Computed values

According to scalar-relativistic PBE0, a two-atom system of uncharged Zn and Cs in free space (lowest electronic state found, head-on collision, by centre-of-mass energy) (remark: not checked against measurements) has a r$_{min}$ at 1 eV of 2.722 Å, a r$_{min}$ at 3 eV of 2.241 Å, a r$_{min}$ at 10 eV of 1.795 Å, a r$_{min}$ at 30 eV of 1.457 Å, a r$_{min}$ at 100 eV of 1.135 Å and a r$_{min}$ at 300 eV of 0.889 Å. At the scalar-relativistic CCSD(T) level, a two-atom system of uncharged Sc and Hg in free space (lowest electronic state found, head-on collision, by centre-of-mass energy) (remark: not checked against measurements) shows a r$_{min}$ at 1 eV of 2.415 Å, a r$_{min}$ at 3 eV of 2.122 Å, a r$_{min}$ at 10 eV of 1.768 Å, a r$_{min}$ at 30 eV of 1.450 Å and a r$_{min}$ at 100 eV of 1.132 Å. At the scalar-relativistic CCSD(T) level, the Mo–Mo pair (neutral atoms, isolated) (lowest electronic state found, head-on collision, by centre-of-mass energy) (remark: not checked against measurements; less sure, as one determinant describes the pair poorly) shows a r$_{min}$ at 1 eV of 1.605 Å, a r$_{min}$ at 3 eV of 1.559 Å, a r$_{min}$ at 10 eV of 1.462 Å, a r$_{min}$ at 30 eV of 1.315 Å, a r$_{min}$ at 100 eV of 1.108 Å and a r$_{min}$ at 300 eV of 0.902 Å. According to scalar-relativistic Hartree-Fock, an isolated pair of neutral I and Ba atoms (lowest electronic state found, head-on collision, by centre-of-mass energy) (remark: not checked against measurements) has a r$_{min}$ at 1000 eV of 0.757 Å and a r$_{min}$ at 3000 eV of 0.540 Å. According to scalar-relativistic PBE0, a two-atom system of uncharged Si and As in free space (lowest electronic state found, head-on collision, by centre-of-mass energy) (remark: not checked against measurements) has a r$_{min}$ at 1 eV of 1.639 Å, a r$_{min}$ at 3 eV of 1.572 Å, a r$_{min}$ at 10 eV of 1.426 Å, a r$_{min}$ at 30 eV of 1.215 Å, a r$_{min}$ at 100 eV of 0.931 Å and a r$_{min}$ at 300 eV of 0.702 Å. At the scalar-relativistic ωB97M-V level, a two-atom system of uncharged V and Ru in free space (lowest electronic state found, head-on collision, by centre-of-mass energy) (remark: not checked against measurements) shows a r$_{min}$ at 1 eV of 1.514 Å, a r$_{min}$ at 3 eV of 1.462 Å, a r$_{min}$ at 10 eV of 1.354 Å, a r$_{min}$ at 30 eV of 1.203 Å, a r$_{min}$ at 100 eV of 0.993 Å and a r$_{min}$ at 300 eV of 0.795 Å. At the scalar-relativistic ωB97M-V level, a two-atom system of uncharged Li and Bi in free space (lowest electronic state found, head-on collision, by centre-of-mass energy) (remark: not checked against measurements; lacks spin-orbit coupling, which matters here) shows a r$_{min}$ at 1 eV of 1.874 Å, a r$_{min}$ at 3 eV of 1.697 Å, a r$_{min}$ at 10 eV of 1.377 Å, a r$_{min}$ at 30 eV of 1.087 Å and a r$_{min}$ at 100 eV of 0.806 Å. According to scalar-relativistic ωB97M-V, an isolated pair of neutral Kr and Ru atoms (lowest electronic state found, head-on collision, by centre-of-mass energy) (remark: not checked against measurements) has a r$_{min}$ at 1000 eV of 0.647 Å and a r$_{min}$ at 3000 eV of 0.4639 Å. According to scalar-relativistic r2SCAN, an isolated pair of neutral Cd and I atoms (lowest electronic state found, head-on collision, by centre-of-mass energy) (remark: not checked against measurements) has a r$_{min}$ at 1000 eV of 0.731 Å and a r$_{min}$ at 3000 eV of 0.527 Å. According to scalar-relativistic LDA, a two-atom system of uncharged Mo and Sn in free space (lowest electronic state found, head-on collision, by centre-of-mass energy) (remark: not checked against measurements) has a r$_{min}$ at 1 eV of 1.963 Å, a r$_{min}$ at 3 eV of 1.880 Å, a r$_{min}$ at 10 eV of 1.712 Å, a r$_{min}$ at 30 eV of 1.492 Å, a r$_{min}$ at 100 eV of 1.203 Å and a r$_{min}$ at 300 eV of 0.942 Å. At the scalar-relativistic CCSD(T) level, a two-atom system of uncharged Ne and Re in free space (lowest electronic state found, head-on collision, by centre-of-mass energy) (remark: not checked against measurements) shows a r$_{min}$ at 300 eV of 0.721 Å. According to scalar-relativistic CCSD(T), an isolated pair of neutral Pd and Pt atoms (lowest electronic state found, head-on collision, by centre-of-mass energy) (remark: not checked against measurements; lacks spin-orbit coupling, which matters here) has a r$_{min}$ at 1 eV of 1.928 Å, a r$_{min}$ at 3 eV of 1.844 Å, a r$_{min}$ at 10 eV of 1.678 Å, a r$_{min}$ at 30 eV of 1.472 Å and a r$_{min}$ at 100 eV of 1.213 Å.